Crystal; Symmetry; Case; Functional; Remark; Result
tantalum manganese sulfide (Ta4MnS8); P63/mmc; under +4.5% shear between [1-100] and [11-20]; MACE-MPA-0 (machine-learned potential); not the ground state; "elastic strain energy 6.594 meV/atom; shearing stress 2.580 GPa"
NaSi2N3; Cmc21; under +3.38% shear between [100] and [001]; DFT (LDA); -; "elastic strain energy 3.427 meV/atom; shearing stress 3.130 GPa"
TaPbSe2; P-6m2; -3% uniaxial strain along [11-20]; PET-MAD-S 1.6 (machine-learned potential); -; "elastic strain energy 7.229 meV/atom; uniaxial stress (tension positive) -3.181 GPa"
LuGaO3; P63/mmc; +1% biaxial strain in the (0001) plane, other dimensions held; TPSS; doubtful; "elastic strain energy 2.465 meV/atom; mean in-plane normal stress in the tension-positive convention 3.732 GPa"
yttrium scandium indium nitride (Y2Sc2InN5); I4/mmm; (001) in-plane biaxial strain of -2.4%, no out-of-plane cell relaxation; DFT-PBEsol; -; "elastic strain energy 22.22 meV/atom; mean in-plane normal stress in the tension-positive convention -12.16 GPa"
rutile-type zirconia; P42/mnm; (001) in-plane biaxial strain of +0.5%; rigid-ion Morse (force field); -; "elastic strain energy 0.882 meV/atom; mean in-plane normal stress in the tension-positive convention 2.198 GPa"
La5YO9; R3; +1.2% biaxial strain in the (0001) plane; DFT-PBE; -; "elastic strain energy 2.990 meV/atom; mean in-plane normal stress in the tension-positive convention 2.611 GPa"
cobalt gold silicide (CoAuSi2); Pmn21; -3.6% [100] uniaxial strain, lateral dimensions fixed; DFT-PBE; doubtful; elastic strain energy 12.31 meV/atom